Formula	Case	Method	Remark	Result
reaction CH2CHCH* + O* → CHCHCH* + OH* on the Ir(100) surface	-	harmonic transition-state theory on rev-vdW-DF2	this method missed its lab check on barriers	log10 of the forward reaction rate per site in s⁻¹ at unit coverages and 200 °C 2.5; log10 of the forward reaction rate per site in s⁻¹ at unit coverages and 300 °C 4.3; log10 of the forward reaction rate per site in s⁻¹ at unit coverages and 400 °C 5.7; log10 of the backward rate constant in site⁻¹ s⁻¹ at 300 °C and unit coverages -0.4
hfac ligand stripping from aluminum in Al(hfac)* on Rh(100), with Al and hfac both remaining adsorbed	hfac: hexafluoroacetylacetonate	harmonic transition-state theory on r2SCAN+rVV10//rev-vdW-DF2	the same calculation in rev-vdW-DF2 missed its lab check on barriers; a lower path, on which other bonds change too, may exist	log10 of the forward rate constant in s⁻¹ at 200 °C -3.1; log10 of the forward rate constant in s⁻¹ at 300 °C -0.3; log10 of the forward rate constant in s⁻¹ at 400 °C 1.7; log10 of the backward rate constant in site⁻¹ s⁻¹ at 300 °C and unit coverages 3.6
reaction Ni(CH2CHCH2)(Cp)* → Ni(Cp)* + CH2CHCH2* on Si-terminated NiSi2(111) precovered with 7.8 Cl per nm²	slab cell with a surface area of 1.15 nm²	harmonic transition-state theory on rev-vdW-DF2	this method missed its lab check on clean surfaces' barriers; the surface itself rearranges; the layer rearranges into a higher form than its reference, and a lower one may exist; may be too fast, as any rise to the separated fragments isn't counted	log10 of the forward rate constant in s⁻¹ at 200 °C -7.0; log10 of the forward rate constant in s⁻¹ at 300 °C -3.6; log10 of the forward rate constant in s⁻¹ at 400 °C -1.2; log10 of the reactive uptake coefficient at 300 °C, excluding site blocking by the layer -15.2
the reaction SiH3CH3* → SiH2CH3* + H* on Co/Si-terminated CoSi(100) precovered with 1.9 (Cp) per nm²	1.56 nm² cell	harmonic transition-state theory on r2SCAN+rVV10//rev-vdW-DF2	the same calculation in rev-vdW-DF2 missed its lab check on clean surfaces' barriers; it may split as it lands; the slab's lower magnetic state isn't used	log10 of the forward rate constant in s⁻¹ at 200 °C 11.9; log10 of the forward rate constant in s⁻¹ at 300 °C 12.1; log10 of the forward rate constant in s⁻¹ at 400 °C 12.3
reaction RuCp2* → Ru(Cp)* + (Cp)* on Ru(10-15) precovered with 8.9 CO per nm²	slab cell with a surface area of 1.69 nm²	harmonic transition-state theory on optB88-vdW//rev-vdW-DF2	the same calculation in rev-vdW-DF2 missed its lab check on clean surfaces' barriers; an adsorbate's ring lies on the surface, and has nearly left its metal; the saddle has no imaginary mode on a rigid slab; may be too fast, as any rise to the separated fragments isn't counted	log10 of the forward rate constant in s⁻¹ at 200 °C 1.0; log10 of the forward rate constant in s⁻¹ at 300 °C 3.0; log10 of the forward rate constant in s⁻¹ at 400 °C 4.4
breakdown of Mo(CH2CHCHCH2)3* into Mo(CH2CHCHCH2)2* and CH2CHCHCH2* on an Mo(110) surface carrying a preadsorbed H layer of 11.4 atoms per nm²	slab cell with a surface area of 1.75 nm²	harmonic transition-state theory on rev-vdW-DF2	this method missed its lab check on clean surfaces' barriers; the barrier may be far too high, as the path may not begin at the reactant's lowest pose; may be too fast, as any rise to the separated fragments isn't counted	log10 of the forward rate constant in s⁻¹ at 200 °C -1.4; log10 of the forward rate constant in s⁻¹ at 300 °C 1.3; log10 of the forward rate constant in s⁻¹ at 400 °C 3.2; log10 of the reactive uptake coefficient at 300 °C, excluding site blocking by the layer 0.0
reaction Al(C2H5)3* → Al(C2H5)2* + C2H5* on Al-terminated RuAl(100) precovered with 1.9 dmbd per nm²	1.61 nm² cell, dmbd: 2,3-dimethylbutadiene	harmonic transition-state theory on RPBE//rev-vdW-DF2	the layer rearranges into a higher form than its reference, and a lower one may exist; may be too fast, as any rise to the separated fragments isn't counted; the reactant is unbound in this method, so this means little	log10 of the forward rate constant in s⁻¹ at 200 °C 0.9; log10 of the forward rate constant in s⁻¹ at 300 °C 3.2; log10 of the forward rate constant in s⁻¹ at 400 °C 4.7
Al(CH3)3Cl(a) → Al(CH3)3(a) + Cl(a) on the Al-terminated (001) face of θ-CuAl2	-	harmonic transition-state theory on r2SCAN+rVV10//rev-vdW-DF2	the same calculation in rev-vdW-DF2 missed its lab check on barriers	log10 of the forward rate constant in s⁻¹ at 200 °C 7.1; log10 of the forward rate constant in s⁻¹ at 300 °C 7.8; log10 of the forward rate constant in s⁻¹ at 400 °C 8.2; log10 of the backward rate constant in site⁻¹ s⁻¹ at 300 °C and unit coverages 5.9
surface reaction HfF4* + H* ⟶ HfF3* + HF* on the Hf/N-terminated HfN(100) slab	-	harmonic transition-state theory on rev-vdW-DF2	this method missed its lab check on barriers; a lower path, on which other bonds change too, may exist; freeing the products takes more than this barrier; a lower minimum lies just before the saddle; only an estimate, as no saddle converged; a reactant or product has no intact minimum	log10 of the forward reaction rate per site in s⁻¹ at unit coverages and 200 °C -15.3; log10 of the forward reaction rate per site in s⁻¹ at unit coverages and 300 °C -10.2; log10 of the forward reaction rate per site in s⁻¹ at unit coverages and 400 °C -6.6
CNH* → NH* + C* on Pt(111)	-	harmonic transition-state theory on RPBE//rev-vdW-DF2	the saddle has no imaginary mode on a rigid slab; a much lower path may exist	log10 of the forward rate constant in s⁻¹ at 200 °C -14.2; log10 of the forward rate constant in s⁻¹ at 300 °C -9.7; log10 of the forward rate constant in s⁻¹ at 400 °C -6.6; log10 of the backward rate constant in site⁻¹ s⁻¹ at 300 °C and unit coverages -4.0
H transfer from CH3OH* to Me-amd* to form HMe-amd* and CH3O* on Co(0001)	HMe-amd: N,N'-dimethylacetamidine, Me-amd: N,N'-dimethylacetamidinate	harmonic transition-state theory on RPBE//rev-vdW-DF2	-	log10 of the forward reaction rate per site in s⁻¹ at unit coverages and 200 °C 9.1; log10 of the forward reaction rate per site in s⁻¹ at unit coverages and 300 °C 9.6; log10 of the forward reaction rate per site in s⁻¹ at unit coverages and 400 °C 9.9; log10 of the backward rate constant in site⁻¹ s⁻¹ at 300 °C and unit coverages 11.9
the reaction Si3H8* → SiH3SiH2* + SiH3* on Ni/Si-terminated NiSi(111) precovered with 1.3 iPr-amd per nm²	1.54 nm² cell, iPr-amd: N,N'-diisopropylacetamidinate	harmonic transition-state theory on optB88-vdW//rev-vdW-DF2	the same calculation in rev-vdW-DF2 missed its lab check on clean surfaces' barriers; an adsorbed state may be short-lived; only a state on top of the layer, and a chemisorbed one may have been missed; it may split as it lands; the layer rearranges into a higher form than its reference, and a lower one may exist	log10 of the forward rate constant in s⁻¹ at 200 °C 3.8; log10 of the forward rate constant in s⁻¹ at 300 °C 5.0; log10 of the forward rate constant in s⁻¹ at 400 °C 5.9
Si2H6* → SiH3SiH2* + H* on Cl-precovered, Si-terminated NbSi2(10-12) (9.1 Cl/nm²)	slab cell with a surface area of 1.53 nm²	harmonic transition-state theory on rev-vdW-DF2	this method missed its lab check on clean surfaces' barriers; the surface itself rearranges; the layer rearranges into a lower form than its reference; an adsorbed state may be short-lived; it may split as it lands; the layer has a lower arrangement that the search missed; counts from the reactant's rearranged layer; the top may be too high, as its layer is in a higher form than the reactant's; the search may have missed a lower arrangement of the layer; may include a further rebuilding of the surface; the barrier may be far too high, as the top wasn't joined to the reactant; getting through the layer probably has a higher barrier; no saddle, as the path falls straight to the products	log10 of the forward rate constant in s⁻¹ at 200 °C 1.1; log10 of the forward rate constant in s⁻¹ at 300 °C 2.7; log10 of the forward rate constant in s⁻¹ at 400 °C 3.8
splitting of chemisorbed AlClI2 into adsorbed AlClI and an iodine adatom on Al-terminated Ni2Al3(10-11)	-	harmonic transition-state theory on optB88-vdW//rev-vdW-DF2	the same calculation in rev-vdW-DF2 missed its lab check on barriers	log10 of the forward rate constant in s⁻¹ at 200 °C 10.1; log10 of the forward rate constant in s⁻¹ at 300 °C 10.6; log10 of the forward rate constant in s⁻¹ at 400 °C 11.0; log10 of the backward rate constant in site⁻¹ s⁻¹ at 300 °C and unit coverages 9.7; log10 of the reactive sticking probability at 300 °C 0.0
the reaction Mo((CH3)3CN)2(N(CH3)2)2* → Mo((CH3)3CN)2(CH3NCH2)(N(CH3)2)* + H* on Si-terminated tetragonal MoSi2(112) precovered with 4.8 H per nm²	1.65 nm² cell	harmonic transition-state theory on RPBE//rev-vdW-DF2	the barrier may be far too high, as the path may not begin at the reactant's lowest pose; the surface itself rearranges; the layer rearranges into a higher form than its reference, and a lower one may exist; may be too fast, as any rise to the separated fragments isn't counted; the reactant is unbound in this method, so this means little	log10 of the forward rate constant in s⁻¹ at 200 °C -7.7; log10 of the forward rate constant in s⁻¹ at 300 °C -4.3; log10 of the forward rate constant in s⁻¹ at 400 °C -2.0
the reaction SiH2Cl2* → SiHCl2* + H* on Si-terminated TaSi2(10-12) precovered with 17.7 Ta per nm²	1.53 nm² cell	harmonic transition-state theory on optB88-vdW//rev-vdW-DF2	the same calculation in rev-vdW-DF2 missed its lab check on clean surfaces' barriers; the surface itself rearranges; an adsorbed state may be short-lived; it may split as it lands; the layer has a lower arrangement that the search missed; the barrier may be far too high, as the path may not begin at the reactant's lowest pose; the saddle is mainly another motion than the bond's breaking; further bonds break past the saddle	log10 of the forward rate constant in s⁻¹ at 200 °C -14.6; log10 of the forward rate constant in s⁻¹ at 300 °C -9.6; log10 of the forward rate constant in s⁻¹ at 400 °C -6.1
reaction Co(CH3C(O)CC(CH3)O)(acac)2* → Co(acac)2* + CH3C(O)CC(CH3)O* on Co/Si-terminated CoSi2(110)	acac: acetylacetonate	harmonic transition-state theory on optB88-vdW//rev-vdW-DF2	the same calculation in rev-vdW-DF2 missed its lab check on barriers; the barrier may be too low, as DFT didn't follow the whole path; the saddle is mainly another motion than the bond's breaking	log10 of the forward rate constant in s⁻¹ at 200 °C 11.1; log10 of the forward rate constant in s⁻¹ at 300 °C 11.4; log10 of the forward rate constant in s⁻¹ at 400 °C 11.6
ZrHCl3* dissociation to ZrCl3* + H* on the (110) face of Al-terminated D0₂₃ (ZrAl3-type) ZrAl3	-	harmonic transition-state theory on optB88-vdW//rev-vdW-DF2	the same calculation in rev-vdW-DF2 missed its lab check on barriers	log10 of the forward rate constant in s⁻¹ at 200 °C 6.2; log10 of the forward rate constant in s⁻¹ at 300 °C 7.5; log10 of the forward rate constant in s⁻¹ at 400 °C 8.5; log10 of the backward rate constant in site⁻¹ s⁻¹ at 300 °C and unit coverages 11.6
reaction Ti(N(CH3)2)2(NH)Cl* → Ti(N(CH3)2)2(HCl)N* on N/Ti-terminated TiN(100)	-	harmonic transition-state theory on optB88-vdW//rev-vdW-DF2	the same calculation in rev-vdW-DF2 missed its lab check on barriers; probably too high; no saddle, and the path may rise further	log10 of the forward rate constant in s⁻¹ at 200 °C -12.0; log10 of the forward rate constant in s⁻¹ at 300 °C -7.1; log10 of the forward rate constant in s⁻¹ at 400 °C -3.7
the reaction Si2H6* → SiH3SiH2* + H* on Si-terminated Mo3Si(110) precovered with 8.9 Cl per nm²	1.35 nm² cell	harmonic transition-state theory on optB88-vdW//rev-vdW-DF2	the same calculation in rev-vdW-DF2 missed its lab check on clean surfaces' barriers; an adsorbed state may be short-lived; the layer rearranges into a higher form than its reference, and a lower one may exist; no saddle, and the path may rise further	log10 of the forward rate constant in s⁻¹ at 200 °C -2.8; log10 of the forward rate constant in s⁻¹ at 300 °C -0.6; log10 of the forward rate constant in s⁻¹ at 400 °C 1.0